Simulation summary

compound	symmetry	theory	remark	result
orthorhombic indium gallium aluminum antimonide (InGaAl3Sb5)	Imm2	PBEsol	-	directionally averaged hole effective mass (harmonic mean) 0.115 mₑ; shear modulus (VRH average) 27.28 GPa; VRH-averaged elastic modulus E 69.45 GPa; Voigt-Reuss-Hill Poisson ratio ν_VRH 0.273; Vickers hardness predicted by an empirical model 4.119 GPa
orthorhombic sodium tin bromide (NaSnBr3)	Cmc21	HLE16	doubtful	directionally averaged hole effective mass (harmonic mean) 2.437 mₑ
orthorhombic ordered AlAs0.75Sb0.25	Pmm2	MS1	doubtful	directionally averaged hole effective mass (harmonic mean) 0.382 mₑ
Ag2Hg2P2Se5S3	P1	PBEsol	-	directionally averaged hole effective mass (harmonic mean) 0.781 mₑ; shear modulus (VRH average) 16.73 GPa; VRH-averaged elastic modulus E 43.35 GPa; highest Γ-point phonon frequency of the simulation cell 508.7 1/cm; energy of mixing ΔE_mix (reference states: AgHgPS4 and AgHgPSe4, both in space group Pc) 2.984 meV/atom; Voigt-Reuss-Hill Poisson ratio ν_VRH 0.296
monoclinic Li2B2STe2Se	C2	revTPSS	-	directionally averaged hole effective mass (harmonic mean) 0.346 mₑ
tetragonal lithium copper gallium selenide (LiCuGa2Se4)	I-42m	PBEsol	-	directionally averaged hole effective mass (harmonic mean) 0.303 mₑ; shear modulus (VRH average) 23.70 GPa; VRH-averaged elastic modulus E 62.08 GPa; C11 74.31 GPa; C12 46.18 GPa
monoclinic ordered KI0.5Br1.5	C2/m	HSE06	-	directionally averaged hole effective mass (harmonic mean) 2.690 mₑ; highest Γ-point phonon frequency of the simulation cell 182.1 1/cm; energy of mixing ΔE_mix (reference states: KBr2 and KI2, both in space group C2/m) -76.62 meV/atom
tetragonal ZnRb2GeS4	I-42m	PBEsol	-	directionally averaged hole effective mass (harmonic mean) 0.753 mₑ; shear modulus (VRH average) 15.79 GPa; VRH-averaged elastic modulus E 39.88 GPa; C11 48.47 GPa; C12 13.64 GPa